When CaNiSb (F-43m, #216) is calculated with DFT (r2SCAN), the crystal density is 5.61 g/cm^3, the decomposition energy (negative if stable) is 162 meV atom⁻¹, the atomization energy per atom is 3.68 eV atom⁻¹ and the density of states at the Fermi level is 0.97 per eV per atom.

When Mg3SiS4Br2 (P21) is calculated with DFT (r2SCAN), the volume per atom is 21.7 Å^3/atom.